DFT results

formula	space group	theory	θ_D^el [K]
Cu2Ba	P6/mmm, No. 191	PBEsol	211.0